Computed values

Sr4As2Te (Fd-3m, cubic) by GGA-PBEsol -> bulk modulus B 30 GPa
Ta3Zn2N (P4132, cubic), hafnium-for-tantalum substitution (HfTa), substitution level 1/12 by OFR2 (remark: doubtful: it includes the strain energy of another functional's geometry) -> substitutional energy -0.31 eV
KAlS2 (C2/c, monoclinic) by MVS -> electron effective mass 0.38 m₀
argyrodite Li6PO5Cl, neutral interstitial chlorine (Cl_i), 52-atom host supercell, chemical potentials taken from the elemental phases by GGA-PBEsol -> energy of formation 5.96 eV
IrIn5 (Pmma, orthorhombic), neutral missing indium atom (VIn) (site 3 of 4), 24 atoms per supercell by MVS -> DOS within ~0.4 eV of E_F 0.374 states/eV per atom
TaTi2C2Si (P-3m1, trigonal), neutral boron interstitial (B_i), 48 atoms per supercell by r²SCAN -> DOS within ~0.4 eV of E_F 0.299 states/eV per atom
Ga6AlAs5Sb2 (P1, triclinic), tellurium-for-antimony substitution (TeSb) (next to 3 Al and 1 Ga), substitution level 1/6 by MS-PBEl (remark: doubtful: it includes the strain energy of another functional's geometry) -> substitutional energy -0.06 eV
iron disilicide, (110)-oriented film, roughly 8 Å in thickness, outermost Fe sites occupied by Co by GGA-PBEsol -> average distance from each atom to its closest neighbor 2.292 angstrom, height difference Δz between the highest and lowest atoms 5.786 angstrom, minimum distance d_min from a substitution site to any atom in the rest of the slab 2.299 angstrom
CoPt5 (010) (Cmmm, orthorhombic), film thickness 5.8 Å by r2SCAN+rVV10 (remark: doubtful) -> spin polarisation in the vicinity of the Fermi level -8.33 %
Ir3Sn (P4/mmm) by r²SCAN -> DOS within ~0.4 eV of E_F 0.947 states/eV per atom
SrSnF6 (P312), neutral F vacancy, 24-atom cell by HSE06 -> calculated largest gap near E_F 3.953 eV, calculated gap between the highest occupied and lowest unoccupied levels 2.086 eV, total magnetization of the cell 1 μ_B, maximum atom-resolved spin moment 0.399 μ_B
PdIn (C2/m), Hg substituting for In (next to 5 In and 6 Pd), 1 in 15 by HSE06 -> substitutional energy 0.72 eV